[r2SCAN] Nb3TaN4 (C2): mixing enthalpy with respect to I41md NbN and I41md TaN = -2.657 meV/atom